Mg3AuZn2 (P4/mmm), (110) surface, 4.7 Å film; DFT-r2SCAN (remark: doubtful: the cells may differ in a second way, such as a distortion that only some of them made, so their differences needn't come from the stated change); surface formation energy: 0.81 J/m2
NaAg2Cl3(110) surface (I4/mmm, No. 139), 11.0 Å film; DFT-HSE06; calculated lowest direct band-gap energy E_dir: 3.587 eV
Co2SnGe(001) surface (P21/c, No. 14), 5.4 Å film; DFT-HSE06 (remark: doubtful: it includes the strain energy of another functional's geometry); surface formation energy: 0.61 J/m2
MnBi2S4 (P-1, No. 2), Fe replacing Mn (site 2 of 2), 1 in 4; r2SCAN+rVV10 (remark: not the ground state); net spin magnetisation per cell: 19 Bohr magnetons; maximum spin magnetic moment on a single atom: 4.465 Bohr magnetons
HfTiSe3Te (P21/m, No. 11), vanadium replacing Ti, 1 in 4; r2SCAN+rVV10 (remark: doubtful: the average over energy may be far from the value at the Fermi level itself, and can even change the other way); electronic DOS in a window of about ±0.4 eV centered on the Fermi energy: 0.264 states/eV per atom
Mo5Al (C2/m, No. 12); DFT-HSE06; electronic DOS in a window of about ±0.4 eV centered on the Fermi energy: 0.441 states/eV per atom; Hill shear modulus: 120.1 GPa; Hill-averaged Young's modulus: 309.6 GPa; ν (Hill average): 0.289; polycrystalline longitudinal sound velocity: 6.643 km s⁻¹; shear sound speed (polycrystalline): 3.617 km s⁻¹
chalcopyrite MgSiP2 (I-42d), Ir substituting for Si, 1 in 10; GAM; substitutional energy: 1.74 eV
La8Pt2Se2TeS3 (C2/m, No. 12); DFT-PBEsol; heat of formation: -1.75 eV atom⁻¹
Cu2CdGeSe2Te2 (C2, No. 5), Si replacing Ge, 1 in 4; PBE0; calculated largest energy gap near the Fermi level: 1.518 eV; calculated E_gap (HOMO-LUMO): 1.518 eV
NbO (Pm-3m, No. 221), Pb replacing Nb, 1 in 12; PET-OMat-S (machine-learned potential); substitutional energy: 3.61 eV
AuCu3-type UPb3(111) surface, 10.9 Å film; optPBE-vdW (remark: not the ground state; doubtful: the cell isn't fully relaxed); surface formation energy: 0.65 J/m2
NiAuSn3(110) surface (P21/c, No. 14), 9.2 Å film; DFT-HSE06; vacuum work function: 4.18 eV
MgCdZn6O8 (Pm, No. 6); HLE17; calculated largest energy gap near the Fermi level: 2.235 eV; calculated E_gap (HOMO-LUMO): 2.235 eV
BaAg2 (P6/mmm, No. 191); DFT-r2SCAN; heat of formation: -0.29 eV atom⁻¹
Y6PdCu5 (Cmmm, No. 65); DFT-PBEsol; electronic DOS in a window of about ±0.4 eV centered on the Fermi energy: 0.687 states/eV per atom
NaAg2TlSe2(11-20) surface (P-3m1, No. 164), 8.9 Å film; DFT-HSE06; IP: 4.90 eV
Ca2Pt3Sn (R-3m, No. 166), Fe replacing Pt, 1 in 12; DFT (LDA) (remark: doubtful: it includes the strain energy of another functional's geometry); substitutional energy: 1.74 eV
Ti2TaSb(110) surface (P4/mmm, No. 123), 4.9 Å film; DFT-r2SCAN; average nearest-neighbor distance: 2.704 Å; film thickness (nucleus to nucleus): 3.300 Å; shortest interatomic distance: 2.619 Å
Nb3WMo2 (Cmmm, No. 65), neutral missing Nb atom (next to 4 Nb and 4 W), 24-atom cell, from the pure elements; PET-OMat-S (machine-learned potential); E_f: 3.46 eV
YPt2Al(10-10) surface (P63/mmc, No. 194), 11.2 Å film; DFT-r2SCAN; vacuum work function: 3.67 eV
Hf2AlB6 (P6/mmm), (10-10) surface, 4.6 Å film; r2SCAN+SOC; vacuum work function: 4.26 eV
SrAu6Ge(10-10) surface (R-3m, No. 166), 9.9 Å film; DFT-PBEsol; calculated E_gap: 0.00 eV
AgIBr2 (C2/m), Cd substituting for Ag, 1 in 8; PBEsol+D3(BJ); substitutional energy: -1.02 eV
Hg2Zn3Se4Te (R3m, No. 160); DFT-HSE06; calculated largest energy gap near the Fermi level: 0.651 eV; calculated E_gap (HOMO-LUMO): 0.651 eV
CdZnO2 (R3m, No. 160), neutral missing Zn atom (site 2 of 2), 32-atom cell; DFT-r2SCAN; net spin magnetisation per cell: 2 Bohr magnetons; maximum spin magnetic moment on a single atom: 0.458 Bohr magnetons
2H-MoS2 (P63/mmc), Hf substituting for Mo, 25% Hf; HSE06+D3(BJ); calculated E_gap (HOMO-LUMO): 0.000 eV
YHSe2, neutral missing Se atom (4-fold site) in a sheet, 32-atom cell; r2SCAN+D3(BJ)-ATM (remark: doubtful); IP: 4.61 eV
Y3PtPd2In3 (P-62m, No. 189); HSE12s; electronic DOS in a window of about ±0.2 eV centered on the Fermi energy: 0.640 states/eV per atom
CaGaI3(110) surface (C2/m, No. 12), 6.5 Å film; HSEsol; conduction band minimum below the vacuum level: 2.66 eV
Ga5Al2P4As3 (R3m), Cd substituting for Al (next to 1 As and 3 P), 1 in 6; DFT-HSE06; calculated largest energy gap near the Fermi level: 1.827 eV; calculated E_gap (HOMO-LUMO): 0.000 eV
NbRu2NiAl2(010) surface (Amm2, No. 38), 6.3 Å film; r2SCAN+rVV10; surface formation energy: 2.50 J/m2
CaY2Au2CuIn3 (Amm2, No. 38); DFT-PBEsol; lowest optical phonon frequency at Γ (imaginary shown as negative): 78.07 1/cm